Calculated properties

Crystal & Space group & System & Functional & Remark & Result \\
\hline
monoclinic HfO2 & P21/c & As on O's site, charge +1, on the O site with 3 Hf at 2.04 to 2.14 Å, atom: Hf with 6 O at 2.08 to 2.23 Å and 1 As at 2.50 Å, 2.4 Å from the defect & HSE06 ΔSCF on r2SCAN geometries & such values missed their lab check, which had only other elements; the frozen core may make Hf's shifts 10 to 20% too large & core-level Hf 4f binding-energy shift (relative to the perfect crystal) -0.33 eV \\
monoclinic HfO2(001) film on an amorphous SiO2 substrate & - & Hf atom (bonded to 7 O at 1.92 to 2.77 Å; 3.2 Å from the defect's centre; 0.6 Å into the monoclinic HfO2 from the interface) at interstitial H (charge -1; 1.2 Å into the monoclinic HfO2 from the interface) in a stack & HSE06 ΔSCF & atoms' shifts narrowly missed their lab check; one small model of the interface; the frozen core made Hf's shifts 21% too large in test molecules & core-level Hf 4f binding-energy shift (relative to the mean line inside the monoclinic HfO2 without the defect) -0.21 eV \\